An In atom (with a share of the trapped electrons; neighbours O at 2.09, 2.21, 2.30 and 2.38 Å; nearest metal In at 3.06 Å; 1.84 Å from the defect) at an O vacancy with one H 2.8 Å away (charge -1; as H on metal; the missing O was bonded to 4 In; the metals nearest to the vacant site are In at 1.8 Å, In at 2.1 Å, In at 2.1 Å, In at 2.6 Å and In at 3.7 Å) in non-crystalline In2O3 was studied in r2SCAN meta-GGA (remark: not checked against measurements; a learned potential made the glass; it may ionize in a larger cell; metals trap two of the electrons, and in HSE06 such forms are almost never as stable as charge +1; without the cell's charged background, about 0.2 eV higher per unit of positive charge; with the core hole its sign may differ), where its initial-state In 1s binding energy relative to the average for indium in the defect-free film equals 0.31 eV and its change in the atom's initial-state In 1s binding energy on introducing the defect equals 0.53 eV.

Within r2SCAN+rVV10 with HSE06 band edges, tantalum at the bismuth position in rhombohedral Bi2Te3 (#166) (remark: a further charge may be stable; this method missed its lab check) is found to have a highest stable charge state of 2 e and a lowest stable net charge of 0.00 e.

Platinum at the silicon position in 3C-SiC (3C polytype, charge -1, spin 3/2, about Td symmetry, nucleus: C with 4 Si at 1.88 to 1.89 Å, 5.66 Å from the atom with the most spin, mean of 4 alike) was studied in HSE06 hybrid DFT, where its A_iso(¹³C) equals 1.14 MHz, its ¹³C anisotropic hyperfine parameter b (A∥ = a + 2b) equals 0.07 MHz and its N↑ − N↓ in the atom's Voronoi cell equals 0.001 electrons.

Within optB88-vdW on rev-vdW-DF2 geometries, an ordered monolayer of the carboxylic acid C11H5F17O2 (R-COOH → RCOO* + ½ H2, R = 1H,1H,2H,2H-perfluorodecyl) on bare Al(111) (2.9 molecules per nm², 1 per cell) (remark: not checked against measurements; noisy by about 0.05 eV) is found to have a φ (uncoated substrate) of 4.20 eV.

Within DFT (PBEsol), WC (#187) (isostructural with WC, tensile axis [2-1-10], superposed isotropic pressure held at 4 GPa, remaining stresses relaxed, stress and strain with respect to the hydrostatically compressed crystal) is found to have a σ_true at 26.2% tensile strain of 66.2 GPa and a σ_true at 27.5% tensile strain of 64.6 GPa.

Vanadium at the boron position in c-BN (charge -1, spin 3/2, about C3v symmetry, nucleus: B with 4 N at 1.50 to 1.58 Å, 2.64 Å from the atom with the most spin, mean of 3 alike) was studied in HSE06 hybrid DFT (remark: in a test radical the isotropic part was over 25% off the all-electron value), where its principal ¹¹B hyperfine coupling constant of smallest magnitude equals 2.59 MHz, its intermediate-magnitude principal value of the ¹¹B hyperfine tensor equals 3.27 MHz, its principal ¹¹B hyperfine coupling constant with the largest absolute value equals 6.15 MHz and its core-polarization contribution to the ¹¹B isotropic hyperfine coupling constant equals -0.21 MHz.

Within r2SCAN meta-GGA, Mn at the coincidence boundary between Mo (110) and Ru (0001) (replacing molybdenum 1.2 Å away from the interface, one solute atom every 1.05 nm², ruthenium strained 3% and 0.9% to fit a 15:16 ratio of surface cells at 24.7° rotation) (remark: not checked against measurements; an idealized interface, with no sites tried inside the Ru) is found to have a solute segregation energy, referenced to a substitutional site in bulk Mo (negative values favour segregation) of -0.21 eV.

Within rev-vdW-DF2//r2SCAN+rVV10, the reaction Ga* + 3 F* + SiI4(g) → GaF2I(g) + SiFI3(g) at the added Ga atom (originally bonded to 6 F) on GaF3(01-12) with one added GaF3 unit (2.01 nm² cell) (remark: r2SCAN+rVV10 missed its lab check on which materials etch) is found to have a ΔE_rxn per atom removed (overall reaction) of 1.02 eV.

The band of the twist of NH2 bonded to Hf and Si (one mode per cell) at the reacting site after the step N-H* + Hf(NEtMe)4 → N-Hf(NEtMe)3* + HNEtMe on Si(100)-(2×1), with one NH2 and one H on each dimer, and every NH2 on the same side of the row (1.2 nm² cell) was studied in r2SCAN+rVV10 (remark: not checked against measurements; the product may have lower forms), where its IIR per cell (E ⊥ surface) equals 0.1 km/mol.

Within r2SCAN+rVV10//rev-vdW-DF2, the reaction Al(N(CH3)2)3* → Al(N(CH3)2)2* + N(CH3)2* on Al/Ni-terminated NiAl(110) precovered with 2.4 Me-amd per nm² (1.64 nm² cell, Me-amd: N,N'-dimethylacetamidinate) (remark: the same calculation in rev-vdW-DF2 missed its lab check on clean surfaces' barriers; the saddle has no imaginary mode on a rigid slab) is found to have a barrier height from the adsorbed reactant to the transition state of 0.90 eV and a change in transition-state energy from the clean surface, with both energies relative to the gas of 1.05 eV.

Within r2SCAN+rVV10 with PBEsol's Born charges and ε∞, perovskite BaTiO3 with 2 Na for Ba and 2 Nb for Ti in 8 formula units (one quasi-random cell, stress-free, space group Cm, pseudocubic axes a ≤ b ≤ c, single domain at 0 K and fixed strain) (remark: this method missed its lab check; seems to include a switch that may be irreversible; the cell is polar, so this may be a frozen ferroelectric's response) is found to have a large-signal permittivity along b over ±1 MV/cm of 217, a P_ind along b (E = 1 MV/cm, stiffer sense) of 8.57 μC/cm² and a stored energy density at 1 MV/cm along the b axis for the stiffer field polarity of 3.85 J/cm³.

He trapped at a vacancy of Ni in Ni3Al (Pm-3m) (He next to 4 Al and 8 Ni, including the vacancy's formation, He taken from He gas, removed Ni referred to the pure element) was studied in PBEsol on rescaled r2SCAN geometries (remark: not checked against measurements; run without spin, though r2SCAN would give the crystal moments), where its solution energy without ZPE correction equals 3.66 eV and its solution energy including r2SCAN zero-point energy equals 3.74 eV.

Within r2SCAN meta-GGA, Cr segregated at the Σ5 (310)[001] symmetric tilt grain boundary in fcc Ir (A = 0.94 nm² per solute) (remark: this method missed its lab check) is found to have a segregation energy at the most stable site, relative to a substitutional site in bulk Ir (negative = favorable segregation) of -0.10 eV.

Within RPBE//r2SCAN+rVV10, the reaction N-SiHCl2* + NH3 → N-SiHCl(NH2)* + HCl (co-reactant's ligand exchange; following N-H* + SiHCl3 → N-SiHCl2* + HCl; the grafted Si is bonded to one NH of the surface) on beta-Si3N4 (0001) surface, 6.0 NH2/nm² + 6.0 NH/nm² (1.50 nm² surface cell) (remark: r2SCAN+rVV10 missed its lab check on barriers) is found to have an energy barrier from a local minimum to a saddle point, largest along the path of 0.32 eV and a transition-state energy relative to the separated reactants of 0.58 eV.

Lanthanum diffusion via vacancies in ZrSi2 (#63) (on Si's site, paired with a Si vacancy, axes c < a < b) was studied in r2SCAN meta-GGA (remark: this method missed its lab check), where its extrinsic diffusion activation energy (fixed vacancy concentration) equals -0.42 eV.

a single B atom adsorbed on Mo(100) was studied in RPBE (remark: not checked against measurements), where its energy of adsorption from the free atom (negative for stable adsorption) equals -7.173 eV.

An In atom (bonded to 5 O; 3.81 Å from the defect) at an O vacancy (charge 0; the missing O was bonded to 2 In and 2 Ga; nearest metals Ga at 1.0 Å, Ga at 2.2 Å, In at 2.2 Å, In at 2.8 Å and Ga at 3.2 Å) in a-InGaO (In:Ga = 1:5) was studied in r2SCAN meta-GGA (remark: such values missed their lab check, which had only other elements; a learned potential made the glass), where its ¹¹⁵In NQCC (C_Q) equals 159 MHz and its asymmetry parameter η of the electric field gradient tensor equals 0.51.

An N atom (bonded to 4 Ga at 1.87 to 1.98 Å; 2.0 Å from the defect's centre; 1.6 Å into the GaN from the interface at the Ga face (0001) of GaN) at a Ga dangling bond (backed by three N) (charge 0; spin moment 1 μB; 0.7 Å into the GaN from the interface at the Ga face (0001) of GaN) in a stack of SiO2 on the polar faces of GaN was studied in r2SCAN ΔSCF on HSE06 geometries (remark: atoms' shifts narrowly missed their lab check; one small model of the interface; the mean of any spin-split line), where its N 1s core-level shift relative to the mean binding energy inside defect-free GaN equals -0.60 eV.

Within r2SCAN meta-GGA, N substituting for O near the SiO2/Al0.25Ga0.75N interfaces on both polar faces (1.2 Å into the amorphous SiO2 from interface 2, the N face, (000-1), of Al0.25Ga0.75N against SiO2, at a site bonded to 2 Si, Fermi level at the VBM of Al0.25Ga0.75N, against N2 molecules and O2 molecules) (remark: one site in one model; includes a wider rearrangement of the stack; not converged with the cell's size; not checked against measurements) is found to have a ΔEf, charge state +2 of 2.02 eV and a ΔEf, charge state +1 of 2.12 eV.

Within HSE06 (partly with r2SCAN force constants) + T-matrix and Boltzmann transport, zinc at the gallium position in α-Ga2O3 (defect conc. 1E20/cm3, q = +1, 2 unpaired e⁻, excl. free-carrier scattering) (remark: the same calculation in r2SCAN missed its lab check on dopants that give free carriers; leaves out scattering by the defect's spin or reorientation; the change in the bonds probably reaches beyond the atoms calculated) is found to have a ⟨τph-def⁻¹⟩ at 1.5 THz (mass difference only) of 0.0010 ns⁻¹, a ⟨τph-def⁻¹⟩ at 2 THz (mass difference only) of 0.0036 ns⁻¹, a ⟨τph-def⁻¹⟩ at 3 THz (mass difference only) of 0.027 ns⁻¹, a ⟨τph-def⁻¹⟩ at 4 THz (mass difference only) of 0.19 ns⁻¹, a ⟨τph-def⁻¹⟩ at 6 THz (mass difference only) of 0.40 ns⁻¹ and a ⟨τph-def⁻¹⟩ at 8 THz (mass difference only) of 0.53 ns⁻¹.

Within r2SCAN meta-GGA, a perfect crystal of hcp Ru (pulled normal to (20-21) at 0 K with the lateral lattice held and no shear, in its smallest cell, which allows no slip, tension positive) is found to have a normal traction at 0% strain of -0.1 GPa, a normal traction at 3% strain of 16.2 GPa, a normal traction at 6% strain of 28.4 GPa, a normal traction at 9% strain of 37.3 GPa, a normal traction at 12% strain of 43.4 GPa and a normal traction at 15% strain of 47.3 GPa.

Within PBE0-D3(BJ)/SMD//B3LYP-D4, the aqueous cleavage of the Ge-O bond of Ge(OH)3-OSiH3 (a cluster model of SiGe's oxide) by F⁻ (4 further explicit waters, etchant at 1 mol/L, associative path) (remark: this method missed its lab check; the change with temperature is unreliable) is found to have a log₁₀(k_TST/s⁻¹) per bond (80 °C, [etchant] = 1 M) of 3.3.

Magnesium at the indium position in Al3InAs4 (#215) (chemically ordered alloy) was studied in r2SCAN meta-GGA, where its Bader charge on Mg for defect charge state q = -1 equals 1.59 e.

gaseous NbOBr2 (name: dibromooxoniobium) was studied in binary-encounter-Bethe (BEB) theory on G0W0 levels//ωB97X-D3(BJ) (remark: not checked against measurements), where its total electron ionization cross section at 70 eV equals 14.2 Å², its total electron ionization cross section at 100 eV equals 13.6 Å², its total electron ionization cross section at 200 eV equals 10.6 Å², its total electron ionization cross section at 500 eV equals 6.15 Å² and its total electron ionization cross section at 1000 eV equals 3.71 Å².

Within r2SCAN with semicore states, an In atom (bonded to 6 O at 2.09 to 2.35 Å) in amorphous In-Ga-Zn-O (In:Ga:Zn = 5:1:6) (melt-quench model no. 5, without defects) (remark: such values missed their lab check, which had only other elements; a learned potential made the glass) is found to have a ¹¹⁵In NQCC (C_Q) of -168 MHz.

The band of the symmetric Si-O stretch of OH bonded to Si (mixed with the Si-O stretch of OH bonded to Si; one mode per cell) on amorphous SiO2 with 4.1 OH per nm² (1.5 nm² cell) was studied in DFT (PBEsol) (remark: such values missed their lab check in r2SCAN+rVV10; one small patch, and a learned potential made the glass), where its harmonic wavenumber equals 876 1/cm.

Within HSE06 band edges on the r2SCAN+rVV10 line-up, the short-circuited W(110)/Pca2_1-Hf0.5Zr0.5O2(001)/W(110) heterostructure (film of 8 cation layers, cation-ordered alloy, lattice-matched bcc W, sharp interfaces and one domain, cubic fluorite as the P = 0 reference, first metal plane of the top electrode made of Pt, P down, away from the top interface) (remark: this method missed its lab check; an electrode reconstructed) is found to have a Schottky barrier for electrons ΦBn (P away from the contact) of 2.69 eV, a conduction-band offset from the electrode Fermi level (P toward the interface) of 2.49 eV, a hole barrier height for polarization directed away from the interface of 3.06 eV and a Schottky barrier for holes ΦBp (P toward the contact) of 3.26 eV.

*CHCHC → *CHC + *CH on the Al-terminated (10-11) facet of Ni2Al3 was studied in harmonic transition-state theory on r2SCAN+rVV10//rev-vdW-DF2 (remark: the same calculation in rev-vdW-DF2 missed its lab check on barriers; a much lower path may exist), where its log₁₀ of the forward rate constant kf (s⁻¹) at 200 °C equals -1.5, its log₁₀ of the forward rate constant kf (s⁻¹) at 300 °C equals 1.0, its log₁₀ of the forward rate constant kf (s⁻¹) at 400 °C equals 2.8 and its log10 kb (s⁻¹ per site, unit coverages) at 300 °C equals -4.2.

the gas-phase reaction Hf(nPr)(OMe)3 → Hf(OMe)3 + nPr was studied in a collision-limit estimate on ωB97M(2)//PBE0-D3(BJ) (remark: not checked against measurements), where its common logarithm of an upper bound on the high-pressure-limit rate constant in s⁻¹ at 200 °C equals -13.3, its common logarithm of an upper bound on the high-pressure-limit rate constant in s⁻¹ at 300 °C equals -7.4 and its common logarithm of an upper bound on the high-pressure-limit rate constant in s⁻¹ at 400 °C equals -3.2.

Within ωB97M-V/SMD//B3LYP-D4, the third transition state in the aqueous cleavage of the Si-N bond of Si(NH2)3-NH2 (a cluster model of silicon nitride) by NH3 (3 further explicit waters, etchant at 1 mol/L, associative path; at this point: H transfer) is found to have a Si-N Wiberg bond order (bond to the leaving group) of 0.38, an IAO charge on the central Si atom of 1.68 e and an IAO partial charge of the leaving nitrogen atom of -0.76 e.

Within ωB97M-V/SMD//B3LYP-D4, the H3O⁺-assisted cleavage of the Si-Si bond in the silicon model cluster Si(SiH3)3-SiH3 by HF in water (3 more waters included explicitly, 1 mol dm⁻³ etchant with its components already associated, proceeds directly with no adduct) (remark: this method missed its lab check; the change with temperature is unreliable) is found to have an overall free-energy barrier ΔG‡ (80 °C, largest climb from the reactants or any earlier minimum) of 180.8 kJ/mol and a lg(k/s⁻¹) per bond from Eyring theory at 80 °C and c(preassociated etchant) = 1 mol/L of -13.9.

Zn at the Σ13 (510)[001] symmetric tilt grain boundary in fcc Cu (solute on the Cu site 2.2 Å away from the interface plane, boundary area of 0.98 nm² per solute atom) was studied in r2SCAN meta-GGA (remark: this method missed its lab check), where its solute segregation energy, referenced to a substitutional site in bulk Cu (negative values favour segregation) equals -0.06 eV.